1. coincidence interface of Rh(111) with Ti-terminated TiN(111), 16:13 surface unit cells, twist angle 13.9°, in-plane strain in TiN of -0.4% and -0.4%: RPBE (remark: not checked against measurements; an idealized interface) work of cleavage in Rh, interfacial layer retained at the interface 2.64 J m-2